TmNi4In (F-43m), (100) surface by BEEF-vdW, on RPBE's structures -> adsorption energy ΔE_O calculated with the BEEF-vdW functional -0.86 eV